crystal  symmetry  functional  V/N [A^3/atom]
GaMgSc₂  Fm3̄m, no. 225  r2SCAN  20.2
Ag3MgCl8  C2/m  r2SCAN+rVV10  23.3